Simulation summary

## Ta-Co-Al compound TaCo$_{4}$Al$_{3}$ (I4/mmm), $\mathrm{Zn_{Al}}$ (site 2 of 2), 1 in 12
DFT-r2SCAN results
density of states within about 0.4 eV of the Fermi level: 0.407 states/eV per atom
largest spin moment on one atom: 0.775 μB